DFT results

1. W2ReMoSn2 in Cmcm: r²SCAN DOS within ~0.4 eV of EF 0.407 states/eV per atom, E_mix (ref. WMoSn and WReSn, both I4/mmm) -12.55 meV/atom
2. AuZr4N3 in P63/mmc, neutral vacancy on the Au sublattice, supercell of 48 atoms: r2SCAN+SOC DOS within ~0.4 eV of EF 0.399 states/eV per atom